Simulation summary

At the SevenNet-l3i5 (machine-learned potential) level, Na3Ba3BiP2 (space group P-6) shows a G_VRH of 15.88 GPa, a Young's modulus (Voigt–Reuss–Hill average) of 40.55 GPa, a maximum phonon frequency at Γ (simulation cell) of 170.1 cm^-1, an enthalpy of mixing ΔH_mix from the P-62m end members NaBaP and NaBaBi of 17.86 meV atom⁻¹, a VRH Poisson's ratio of 0.277 and an aggregate compressional wave velocity V_P of 3.458 km s⁻¹.